Computed values

crystal & symmetry & case & functional & remark & adsorption energy of H2O on a metal or metalloid ion less that of NH3 [eV] \\
\hline
Gd$_{3}$InO$_{6}$ & Ia-3, #206 & (111) surface plane, on: cation & r2SCAN & with the H2O and NH3 split & -0.79 \\
Sr$_{4}$LaO(BO$_{3}$)$_{3}$ & Cm, #8 & (010) surface plane, on: cation & r2SCAN & with the H2O and NH3 split & -1.14 \\